DFT results

| formula | symmetry | theory | formation energy per atom [eV/atom] |
|---|---|---|---|
| Ba2InAuAs2 | P-6m2 | PBEsol | -0.75 |
| Mn-Co-Pt compound MnCo$_5$Pt$_2$ | I4/mmm | PBEsol | -0.04 |
| KGeP | R3m | PET-OMat-S (machine-learned potential) | -0.30 |
| K$_2$NaP (potassium sodium phosphide) | F$\bar{4}$3m | PBEsol | -0.22 |
| V$_2$PtSi$_2$ (vanadium platinum silicide) | Immm | LDA | -0.51 |
| Rb2PbSb2 | Ibam | vdW-DF-C09 | -0.30 |
| HgZn5S4Te2 | Cm | r2SCAN+rVV10 | -0.68 |
| AgAuTe$_2$ (silver gold telluride) | C2/m | vdW-DF3-opt1 | -0.02 |
| Nb-Ir-Pt compound Nb$_3$IrPt$_2$ | P4/mmm | MS0 | -0.73 |
| Al$_3$GaP$_3$As | R3m | r²SCAN | -0.66 |
| HgZnTe2 | R3m | AM05 | -0.27 |
| Mg$_3$Ba$_3$SbAs$_2$H$_3$ | R3 | r2SCAN+SOC | -0.97 |